DFT results

Fe2Ge2Sr (space group C2/m) was studied in DFT-r2SCAN, where its mean atoms-in-molecules (AIM) charge on Sr equals 1.36 e, its mean atoms-in-molecules (AIM) charge on Fe equals 0.20 e and its mean atoms-in-molecules (AIM) charge on Ge equals -0.88 e.

BiBrMg2 (space group Cmcm) was studied in r2SCAN shifted to the HSE06 gap + SOC, where its refractive index na at 589 nm equals 3.68, its nb(589 nm) equals 2.61 and its c-axis refractive index at 589 nm equals 3.10.